Q: What does PET-OMat give for manganese molybdenum oxide (MnMo2O7) (space group R-3)?
A: The thermal pressure coefficient at room temperature from a machine-learning potential is 0.50 MPa/K.

Q: What does r2SCAN+U give for K3Ti2V2F13 (space group I4/mmm)?
A: The calculated smallest direct gap is 1.79 eV.